* Si occupying Mo sites at the coincidence-lattice interface of tetragonal MoSi₂(110) against Ti-terminated TiN(111), antisite areal density 1/0.71 nm⁻², 4:9 coincidence-site supercell, twisted by 0.1°, with 0.9% and 0.6% strain on TiN: r2SCAN meta-GGA (remark: this method missed its lab check; an idealized interface, with no sites tried inside the TiN; the conductor would break within itself first) ΔW_sep per antisite (Rice–Wang), antisite on the TiN fracture surface, negative if embrittling -0.61 eV, change in the work of separation per unit area for an antisite atom on the TiN fracture surface -0.14 J/m^2
* tetragonal MoSi₂(110) ∥ α-quartz SiO₂(0001) (O-terminated) coincidence interface with Mo on an Si site, antisite areal density 1/1.59 nm⁻², 9:7 coincidence-site supercell, twisted by 19°, with 4.4% and 4% strain on SiO₂: r2SCAN meta-GGA (remark: this method missed its lab check; an idealized interface, with no sites tried inside the SiO2; the partner has distorted; the fracture surfaces are metastable; the conductor would break within itself first; the bare oxygen-rich face may have a lower form) ΔW_sep per antisite (Rice–Wang), antisite on the MoSi₂ fracture surface, negative if embrittling -0.32 eV, change in the work of separation per unit area for an antisite atom on the MoSi₂ fracture surface -0.03 J/m^2